Within optB88-vdW//rev-vdW-DF2, CF3CO* → CF3* + CO* on Rh(111) with 4.0 CO/nm² preadsorbed (periodic surface cell of 1.01 square nanometres) (remark: the same calculation in rev-vdW-DF2 missed its lab check on clean surfaces' barriers) is found to have an energy barrier for the surface reaction from the adsorbed initial state of 1.41 eV, a reverse activation barrier from the separately adsorbed products of 2.16 eV and an ETS(covered) − ETS(clean), both relative to the gas phase of 0.06 eV.

the reaction CHCC* → CCC* + H* on Si-terminated ZrSi2(021) (axes c < a < b) was studied in RPBE//rev-vdW-DF2, where its energy barrier for the surface reaction from the adsorbed initial state equals 1.47 eV.